r²SCAN run on In2BP2As in P3m1 finished: elastic constant C33 = 187.2 GPa, elastic constant C44 = 31.16 GPa, Poisson's ratio (Hill average) = 0.374, Vickers hardness (empirical estimate) = 3.043 GPa
GGA-PBE run on rhombohedral GeSe in R3m finished: elastic constant C33 = 34.09 GPa, elastic constant C44 = 27.57 GPa, Poisson's ratio (Hill average) = 0.221, longitudinal speed of sound in a polycrystal = 3.567 km/s, transverse speed of sound in a polycrystal = 2.134 km/s, elastic Debye temperature = 244.9 K
GGA-PBEsol run on SnKSb in P63mc finished: elastic constant C33 = 31.61 GPa, elastic constant C44 = 13.54 GPa, Poisson's ratio (Hill average) = 0.257, longitudinal speed of sound in a polycrystal = 3.080 km/s, transverse speed of sound in a polycrystal = 1.762 km/s, elastic Debye temperature = 176.8 K
r²SCAN run on Al6PAs2Sb3 in P3m1 finished: elastic constant C33 = 135.1 GPa, elastic constant C44 = 33.20 GPa, Poisson's ratio (Hill average) = 0.256, Vickers hardness (empirical estimate) = 5.740 GPa, longitudinal speed of sound in a polycrystal = 5.509 km/s, transverse speed of sound in a polycrystal = 3.155 km/s
r²SCAN run on Ba3ZrSn2O9 in P-3m1 finished: elastic constant C33 = 292.0 GPa, elastic constant C44 = 101.5 GPa
PBE+D3(BJ) run on HfSnSSe3 in P3m1 finished: elastic constant C33 = 38.21 GPa, elastic constant C44 = 9.43 GPa, Poisson's ratio (Hill average) = 0.242
DFT-LDA run on ZrSSe in P3m1 finished: elastic constant C33 = 49.68 GPa, elastic constant C44 = 13.36 GPa
GGA-PBEsol run on Cu2AgAl in P-3m1 finished: elastic constant C33 = 235.9 GPa, elastic constant C44 = 46.07 GPa, resistivity times mean free path, ρλ (mean over directions) = 9.497 10⁻¹⁶ Ω m², resistivity times mean free path, ρλ (in the basal plane) = 8.696 10⁻¹⁶ Ω m², resistivity times mean free path, ρλ (along c) = 11.64 10⁻¹⁶ Ω m², Poisson's ratio (Hill average) = 0.346
GGA-PBE run on Zn2PbSSe2 in P-3m1 finished: elastic constant C33 = 113.0 GPa, elastic constant C44 = 29.07 GPa
AM05 run on BaCu2S2 in I4/mmm finished: elastic constant C33 = 122.4 GPa, elastic constant C44 = 33.39 GPa, Poisson's ratio (Hill average) = 0.285, longitudinal speed of sound in a polycrystal = 4.623 km/s, transverse speed of sound in a polycrystal = 2.536 km/s, elastic Debye temperature = 317.6 K
GGA-PBEsol run on Pb2SnNb3O9 in P-3m1 finished: elastic constant C33 = 210.7 GPa, elastic constant C44 = 80.86 GPa, Poisson's ratio (Hill average) = 0.413, longitudinal speed of sound in a polycrystal = 5.495 km/s, transverse speed of sound in a polycrystal = 2.112 km/s, elastic Debye temperature = 302.3 K
r²SCAN run on SnSi5 in P3m1 finished: elastic constant C33 = 181.7 GPa, elastic constant C44 = 51.14 GPa, Poisson's ratio (Hill average) = 0.220, Vickers hardness (empirical estimate) = 8.619 GPa, longitudinal speed of sound in a polycrystal = 7.032 km/s, transverse speed of sound in a polycrystal = 4.214 km/s
GGA-PBEsol run on GaInRb2Se4 in I-42m finished: elastic constant C33 = 76.87 GPa, elastic constant C44 = 10.35 GPa
PBE+D3(BJ)-ATM run on GaSc3N4 in P4/mmm finished: elastic constant C33 = 376.3 GPa, elastic constant C44 = 157.4 GPa, Poisson's ratio (Hill average) = 0.208, longitudinal speed of sound in a polycrystal = 9.029 km/s, transverse speed of sound in a polycrystal = 5.481 km/s, elastic Debye temperature = 813.4 K
GGA-PBE run on SnCdHg4Sr2 in R-3m finished: elastic constant C33 = 55.90 GPa, elastic constant C44 = 6.05 GPa
PBE+D3(BJ) run on GeSSe in P3m1 finished: elastic constant C33 = 35.08 GPa, elastic constant C44 = 10.86 GPa